We ran DFT (r2SCAN) on LuPd<sub>2</sub>Pb [Pnma, #62] and found that its volume is 20.8 Å³ per atom.